Computed values

| Crystal | Space group | Theory | Result |
|---|---|---|---|
| Fe(SO4)F2 | P4/n | r2SCAN+U | energy of formation -1.59 eV/atom |
| CrV2B2 | P4/mbm, No. 127 | DFT-r2SCAN | volume 9.4 Å³/atom |
| IrOsYbB2 | C2/c, No. 15 | DFT-r2SCAN | largest atomic moment 0.38 μB; magnetisation 0.06 T; size of the spin polarisation at Fermi level 82 %; lead of parallel spins over the best other order 2.3 meV per magnetic atom |
| AgCu4Gd | F-43m, No. 216 | DFT-r2SCAN | mean binding energy of H in the voids -0.06 eV per atom; swelling on filling with H 7.5 %; H atoms taken up per formula unit 2; energy above rivals once filled with H 147 meV per atom; mean binding energy of the H that fills it -0.06 eV |